HSE06//r2SCAN+rVV10 predicts that the reaction O(surface) + Cl2(g) → 2 Cl(surface) + 1/2 O2(g) on initially clean amorphous Al₂O₃ with 0.9 O atoms per nm² each replaced by 2 Cl (1.11 nm² cell) (remark: not checked against measurements; a rebuilt layer, which a real surface needn't reach; one patch of a glass that a learned potential made) has a ΔE_r averaged over coverage from 0 to this value of -1.31 eV.